DFT results

r2SCAN+SOC gives AgPdAuSn4 [P2/m, #10] (remark: doubtful: it includes the strain energy of another functional's geometry) a mixing energy relative to Pd2AuSn4 and Ag2AuSn4 in the R-3m structure of 9.614 meV per atom.